First-principles data

compound & method & energy of mixing from C and Sn in the Fd-3m structure [meV/atom] \\
\hline
zinc-blende tin carbide & RPA@r²SCAN & 622.1 \\